{"compound": "4H-silicon carbide", "space_group": "P63mc", "system": "Cl–N complex (Cl_C–N_i), 4H polytype, charge -1, spin 1/2, on the hexagonal site of C, about Cs symmetry, nucleus: Cl with 3 Si at 1.94 to 2.41 Å and 1 N at 2.16 Å, part of the defect, 1.94 Å from the atom with the most spin", "method": "DD-PBE0 on HSE06 geometries", "³⁵Cl quadrupole coupling constant [MHz]": -12.8, "Voronoi spin population of the atom [electrons]": 0.013}